DFT results

Crystal & Case & Functional & Minimum interatomic distance between C of the adsorbed molecule and W of the substrate surface [Å] & Elevation of the precursor's Hf above the highest non-hydrogen atom of the undisturbed layer [Å] & net charge of the adsorbed molecule by Bader charge analysis [e] \\
\hline
clean W(110) surface & (cyclopentadienyl)trimethoxohafnium adsorbed on a full inhibitor layer of acetylacetone (enol) (bound by Hacac → C5H7O2* + ½ H2; 2.7 per nm²), less one molecule per cell,, 1.48 nm² supercell & r²SCAN+rVV10 & 2.18 & 0.9 & -1.15 \\